Computed values

[r2SCAN+rVV10] L12-ordered CrPt₃, tin dopant on a chromium site, substituted fraction x = 1/8 (remark: doubtful): net magnetic moment of the simulation cell (spin only) = 21.65 μ_B
[GGA-PBEsol] (0 0 1) CoGeMo surface (space group Pnma), 6.9 Å thick film: DOS within ~0.2 eV of EF = 1.054 states/eV per atom
[v2-sregTM] PdIn (space group Pm-3m), Al substituting for Pd, 1 in 16: DOS within ~0.4 eV of EF = 0.327 states/eV per atom
[GGA-PBEsol] RuV₂ (space group Cmcm): cell volume per atom = 13 Å³/atom